r2SCAN+D3(BJ) predicts that tetragonal ZnHgS2 in P-4m2 (remark: doubtful: it includes the strain energy of another functional's geometry) has an energy of mixing from HgS and ZnS in the F-43m structure of 18.03 meV/atom.
Stillinger-Weber (force field) gives cubic Zn3HgS4 in P-43m an energy of mixing from HgS and ZnS in the F-43m structure of 9.134 meV/atom.